DFT results

Q: What does r2SCAN give for K$_2$Rh$_4$P$_3$ (No. 139)?
A: The energy of formation is -0.74 eV per atom.

Task: estimate the r2SCAN result for barium dichromate (No. 15).
Answer: electronic permittivity 3.32, lowest optical vibration at Γ 21 cm⁻¹ and highest vibration at Γ, with the longitudinal shift 1061 cm⁻¹

Q: What does r²SCAN+rVV10 give for NaTaTe2 (P63/mmc)?
A: The calculated Kane energy of the transition across the least direct gap is 2.69 eV.

Task: estimate the r2SCAN result for Li$_3$MnCuAs$_2$ (No. 186).
Answer: density 4.20 g/cm³ and cohesive energy 3.11 eV/atom